r2SCAN+rVV10 run on film of hexagonal YCuO₂(112̄0) on hexagonal GaN(0001)A finished: work of separation = 2.38 J/m², shortest distance across = 1.88 Å, interface dipole = 0.36 eV
r2SCAN+rVV10 run on Pnma MoO3(100) on P42/mnm TiO2(110) finished: work of separation = 0.20 J/m², shortest distance across = 2.59 Å, interface dipole = 0.03 eV
r2SCAN+rVV10 run on Pb(111)–Ti-terminated CaTiO₃(010) interface (remark: this method failed a lab check: a work of adhesion's change between two substrates) finished: work of separation = 0.55 J/m², work of adhesion (at most twice the metal's surface energy) = 0.55 J/m², contact angle = 79 degrees
r2SCAN+rVV10 run on Cu(001)–N-terminated ε-TaN-type TaN(112̄1) interface finished: work of separation = 2.49 J/m², work of adhesion (at most twice the metal's surface energy) = 2.49 J/m², contact angle = 76 degrees, spacing = 1.40 Å